Computed values

tungsten iridium oxide (WIrO4) (space group P-6m2); DFT-LDA (remark: doubtful: it includes the strain energy of another functional's geometry); formation enthalpy: -1.1 eV atom⁻¹
zirconium molybdenum selenide (ZrMoSe4) (space group P-6m2); DFT (PBE) (remark: doubtful: it includes the strain energy of another functional's geometry); formation enthalpy: -0.9 eV atom⁻¹
intermetallic Co2Ni2Ru (space group R-3m); PET-OMat-S (machine-learned potential) (remark: not the ground state); formation enthalpy: 0.1 eV atom⁻¹
ordered Hf0.8Ti0.2C (space group Immm); PET-OMat-S (machine-learned potential); formation enthalpy: -0.9 eV atom⁻¹
magnesium iodide (MgI2), ultrathin sheet; DFT (PBE); formation enthalpy: -1.3 eV atom⁻¹
intermetallic TiV (space group P-6m2); DFT-LDA (remark: doubtful: it includes the strain energy of another functional's geometry); formation enthalpy: 0.2 eV atom⁻¹
calcium lead titanium oxide (CaPbTi2O6) (space group Amm2); MACE-MPA-0 (machine-learned potential); formation enthalpy: -2.9 eV atom⁻¹
magnesium zinc oxide (MgZn6O7) (space group Imm2); DFT (PBE); formation enthalpy: -1.6 eV atom⁻¹